Simulation summary

## cubic Y2O3 (Ia-3), F on O's site next to F on O's site, charge -1, spin 1/2, about C1 symmetry, nucleus: Y with 4 O at 2.19 to 2.34 Å and 1 F at 2.34 Å, with the most spin
r²SCAN on HSE06 geometries results
remark: hardly checked against measurements for such a metal; the orbital term is left out, and may be large; the isotropic part lacks core polarization
isotropic hyperfine constant a of yttrium-89: -41.6 MHz
axial component b of the ⁸⁹Y hyperfine tensor (where A∥ = a + 2b): -2.56 MHz